{"formula": "Cd1 S1 Te4 Zn4", "sg": "No. 82", "xc": "rMGGAC", "calculated VBM–CBM gap [eV]": 2.51}
{"formula": "orthorhombic Bi2SiO5", "sg": "No. 36", "case": "+2.4% [001]/[010] shear strain", "xc": "PBEsol", "E_strained − E_unstrained [meV atom⁻¹]": 1.278, "shear stress τ [GPa]": 1.232}
{"formula": "BaMg4Ge2Si", "sg": "P4/mmm", "xc": "PBEsol", "D(E) averaged from about 0.2 eV below to about 0.2 eV above E_F [states/eV per atom]": 0.202, "G_VRH [GPa]": 40.45, "VRH Young's modulus [GPa]": 96.18, "elastic stiffness constant C11 [GPa]": 104.6, "elastic stiffness constant C12 [GPa]": 23.98, "elastic stiffness constant C13 [GPa]": 28.25}
{"formula": "Sn2Ge3Se2Te2S", "sg": "Cm", "xc": "r²SCAN", "remark": "doubtful: the gap is so narrow that the bands may be inverted", "directionally averaged hole effective mass (harmonic mean) [m0]": 0.210}
{"formula": "Pt1 Te1 Y2", "sg": "No. 160", "xc": "PBEsol", "remark": "doubtful", "intrinsic resistivity at 300 K [μΩ·cm]": 92.4}
{"formula": "ordered Cd0.75Hg0.25Te", "sg": "No. 25", "xc": "PET-MAD-S 1.6 (machine-learned potential)", "heat of formation [eV/atom]": -0.49}
{"formula": "ZnNbF6", "sg": "P312", "case": "+2.4% biaxial strain in the (0001) plane", "xc": "PET-OMAD-S (machine-learned potential)", "wavenumber of the lowest-lying optical phonon at the Brillouin zone centre (negative if imaginary) [cm⁻¹]": 114.2}
{"formula": "Ge5C", "sg": "P3m1", "xc": "HSE06", "D(E) averaged from about 0.2 eV below to about 0.2 eV above E_F [states/eV per atom]": 0.068}
{"formula": "ordered InAs0.8Sb0.2", "sg": "No. 119", "case": "+1.6% uniaxial strain parallel to [001]", "xc": "HISS+SOC", "volume per atom [Å³/atom]": 29.2}
{"formula": "W2GaC", "sg": "R3m", "xc": "MACE-MPA-0 (machine-learned potential)", "remark": "without LO-TO splitting", "highest optical phonon frequency at Γ [cm⁻¹]": 373}
{"formula": "Ag2 B2 S2 Se1 Te1", "sg": "No. 5", "case": "biaxially strained by +3.6% in the (001) plane", "xc": "RS-DDH", "calculated VBM–CBM gap [eV]": 2.02}
{"formula": "ordered Sc0.75In0.25N", "sg": "No. 221", "case": "at 2.5 GPa", "xc": "PBEsol on HSE06 bands + SOC", "mean mobility of electrons over crystal directions at 300 K [cm²/(V s)]": 369.2, "300 K hole mobility μ_p, avg. over crystal directions [cm²/(V s)]": 231.9}